{"compound": "MgTiRuRh", "space_group": "F-43m, cubic", "method": "r2SCAN", "Ti-3d N(EF) per eV per Ti atom": 0.79, "Ru-4d N(EF) per eV per Ru atom": 0.57, "Rh-4d N(EF) per eV per Rh atom": 0.35}
{"compound": "BaCeP2", "space_group": "R-3m, rhombohedral", "method": "r2SCAN+rVV10", "occupied P 3p band center relative to the valence band maximum [eV]": -1.05}